compound	space group	case	functional	calculated Eg^dir [eV]
AuBa₄C₂NaO₁₀	I4̄2m	at 12 GPa	DFT-HSE06	4.582